Computed values

Zn3SiAl (P63mc) was studied in PET-OMat-S (machine-learned potential) (remark: doubtful: it relaxed to a cell whose proportions differ from the given one's by over 8%), where its formation energy equals 0.13 eV per atom.
Within SevenNet-l3i5 (machine-learned potential), Lu2TiO5 (C2/c) is found to have a lowest optical phonon at the zone centre (negative if imaginary) of -142.9 cm⁻¹.